According to r2SCAN meta-GGA, Mg₂Rh₅BeB₂ (P4/mbm, No. 127) has a ⟨V_Bader⟩(Mg) of 5.1 Å³, a ⟨V_Bader⟩(Rh) of 18.5 Å³, a ⟨V_Bader⟩(Be) of 2.9 Å³ and a ⟨V_Bader⟩(B) of 7.2 Å³. At the r²SCAN+U level, PbBiFeTiO6 (Imm2) shows a ⟨V_Bader⟩(Pb) of 20.0 Å³, a ⟨V_Bader⟩(Bi) of 19.0 Å³, a ⟨V_Bader⟩(Fe) of 8.5 Å³, a ⟨V_Bader⟩(Ti) of 7.2 Å³ and a ⟨V_Bader⟩(O) of 13.1 Å³. According to r²SCAN+rVV10, (C₆H₄S₄)(C₆O₂I₄) (P1̄, No. 2) has a ⟨V_Bader⟩(C) of 10.0 Å³, a ⟨V_Bader⟩(H) of 5.3 Å³, a ⟨V_Bader⟩(O) of 16.6 Å³, a ⟨V_Bader⟩(S) of 23.5 Å³ and a ⟨V_Bader⟩(I) of 41.4 Å³. At the r2SCAN meta-GGA level, Ir₂ZnIn (P4/mmm, No. 123) shows a ⟨V_Bader⟩(Ir) of 18.7 Å³, a ⟨V_Bader⟩(Zn) of 9.9 Å³ and a ⟨V_Bader⟩(In) of 13.1 Å³. At the r²SCAN+rVV10 level, C₈H₁₄O₁₀S₂ (P2₁, No. 4) shows a ⟨V_Bader⟩(C) of 7.5 Å³, a ⟨V_Bader⟩(H) of 5.3 Å³, a ⟨V_Bader⟩(O) of 16.4 Å³ and a ⟨V_Bader⟩(S) of 5.4 Å³. According to r2SCAN meta-GGA, Zr₄NiPd (Cmmm, No. 65) has a ⟨V_Bader⟩(Zr) of 17.6 Å³, a ⟨V_Bader⟩(Ni) of 19.8 Å³ and a ⟨V_Bader⟩(Pd) of 23.2 Å³. At the r2SCAN meta-GGA level, Y₂Pt₃CuSn₄ (P4̄m2, No. 115) shows a ⟨V_Bader⟩(Y) of 17.3 Å³, a ⟨V_Bader⟩(Pt) of 26.8 Å³, a ⟨V_Bader⟩(Cu) of 16.0 Å³ and a ⟨V_Bader⟩(Sn) of 20.8 Å³. According to r²SCAN+rVV10, Cs₂PaOI₅ (I4mm, No. 107) has a ⟨V_Bader⟩(Cs) of 42.1 Å³, a ⟨V_Bader⟩(Pa) of 20.2 Å³, a ⟨V_Bader⟩(O) of 23.3 Å³ and a ⟨V_Bader⟩(I) of 51.8 Å³.